r2SCAN+rVV10 run on β-Si₃N₄(0001) surface with 6.0 OH groups and 6.0 NH groups per nm², etch step (*N)2(*NH)Si(OH) + HF(g) + NH3(g) → (*N)2(*NH)SiF + H2O(g) + NH3(g) (HF replacing OH, with NH3 as the proton's relay), in-plane cell area of 1.50 nm² (remark: this method missed its lab check on barriers; a higher saddle may lie on the way; a lower path may exist; a proton is already shared or passed in the adsorbed state; the saddle covers only a later part of the step; the surface is metastable, as it has a lower form) finished: ΔE‡ relative to the adsorbed reactants = 1.49 eV
HSE06-D3(BJ)//r2SCAN+rVV10 with a ωB97M-V cluster correction run on (110)-oriented germanium in which every top surface atom carries one H atom, etch step (*Ge)(*GeH)Ge(OH)2 + H2O(g) + H2O(g) → (*Ge)Ge(OH)3 + *GeH2 + H2O(g) (H2O breaking the Ge-Ge chain bond, with a second H2O as the proton's relay; once the site has reacted with 1 H2O), in-plane cell area of 1.36 nm² (remark: r2SCAN+rVV10 missed its lab check on barriers; a higher saddle may lie on the way; the saddle covers only a later part of the step) finished: ΔE‡ relative to the adsorbed reactants = 2.10 eV, relative TS energy (separated reactants = 0) = 1.17 eV
rev-vdW-DF2//r2SCAN+rVV10 run on (110)-oriented silicon in which every top surface atom carries one H atom, etch step (*Si)(*SiH)2Si• + SF4(g) → (*Si)(*SiH)2SiF + SF3(g) (the dangling bond taking F from SF4), in-plane cell area of 1.25 nm² (remark: r2SCAN+rVV10 missed its lab check on barriers; semilocal DFT tends to lower or remove radicals' barriers) finished: ΔE‡ relative to the adsorbed reactants = 0.29 eV, relative TS energy (separated reactants = 0) = -0.16 eV, reverse barrier from the adsorbed products = 1.78 eV, effective activation energy E_a,eff (largest rise from any state to any subsequent state, desorption included) = 0.29 eV
r2SCAN+rVV10 run on bare α-quartz SiO₂(0001) reconstructed into surface Si–O–Si bridges, etch step (*O)2SiF2 + HF(g) → (*O)SiF3 + *OH (HF breaking the Si-O back bond; once the site has reacted with 2 HF), in-plane cell area of 1.44 nm² (remark: this method missed its lab check on barriers) finished: ΔE‡ relative to the adsorbed reactants = 0.79 eV, relative TS energy (separated reactants = 0) = 0.51 eV, reverse barrier height = 0.92 eV